Calculated properties

With r2SCAN, we obtain for an O atom (bonded to 1 In, 1 Ga and 2 Zn at 1.85 to 2.18 Å) in a-InGaZnO4 (defect-free, quenched sample 6) (remark: such values missed their lab check; a learned potential made the glass) a quadrupole coupling C_Q of ¹⁷O of -2.56 MHz and a field-gradient asymmetry η of 0.36.